[r²SCAN+rVV10] clean GaN(000-1) 2x2, Ga adatom model, reaction B(C2H5)3(g) → B(C2H5)2* + C2H5* (dissociative adsorption; B(C2H5)2 goes to the N rest atom and C2H5 to the Ga adatom) at an adatom and the nearest rest atom (bare Ga and bare N), surface cell area 1.05 nm²: formed B-N bond length in the final state (FS) = 1.47 Å, formed C-Ga bond length in the final state (FS) = 1.96 Å